{"compound": "Ti3Pt2Si", "space_group": "P4/mmm, no. 123", "method": "HSE06 hybrid DFT", "V/N [A^3/atom]": 14.8}
{"compound": "HfTiP", "space_group": "P4/nmm, no. 129", "method": "DFT (PBEsol)", "V/N [A^3/atom]": 15.6}
{"compound": "MoCu", "space_group": "Pmma, no. 51", "method": "N12", "V/N [A^3/atom]": 13.6}
{"compound": "Li2IrSb", "space_group": "F-43m, no. 216", "method": "r2SCAN-L", "V/N [A^3/atom]": 15.2}
{"compound": "Ga5Al3N6As2", "space_group": "P3m1, no. 156", "method": "r2SCAN meta-GGA", "V/N [A^3/atom]": 13.5}
{"compound": "Cs2Sn2PSb", "space_group": "P3m1, no. 156", "method": "SOGGA11", "V/N [A^3/atom]": 40.5}
{"compound": "ZnPd2Cu", "space_group": "Fm-3m, no. 225", "method": "HSE06 hybrid DFT", "V/N [A^3/atom]": 13.8}
{"compound": "Mg5ZnO6", "space_group": "R32, no. 155", "system": "under biaxial strain of -0.5% in the (0001) plane", "method": "r2SCAN meta-GGA", "V/N [A^3/atom]": 10.9}
{"compound": "HgSnZn2Te4", "space_group": "C2/m, no. 12", "method": "PET-MAD-S 1.6 (machine-learned potential)", "V/N [A^3/atom]": 26.7}
{"compound": "Ba2BN2I", "space_group": "R-3m", "method": "r2SCAN meta-GGA", "V/N [A^3/atom]": 27.3}
{"compound": "MgZn2CdTeSSe2", "space_group": "Pm, no. 6", "method": "PET-MAD-S 1.6+D3(BJ) (machine-learned potential)", "V/N [A^3/atom]": 25.2}
{"compound": "2H-AlP", "system": "under an applied pressure of 2 GPa", "method": "DFT (PBEsol)", "V/N [A^3/atom]": 20.0}
{"compound": "Zr6PtZn", "space_group": "Pm-3", "method": "HSE06 hybrid DFT", "V/N [A^3/atom]": 20.4}
{"compound": "MgCdPd3Si", "space_group": "R3m, no. 160", "system": "uniaxial strain ∥ [1-100]: +1.6%", "method": "DFT (PBEsol)", "V/N [A^3/atom]": 16.0}
{"compound": "NbWSiC3", "space_group": "P3m1, no. 156", "method": "rev-vdW-DF2", "V/N [A^3/atom]": 12.4}
{"compound": "RuIrGe2", "space_group": "Pmc2_1, no. 26", "method": "SevenNet-l3i5 (machine-learned potential)", "V/N [A^3/atom]": 15.4}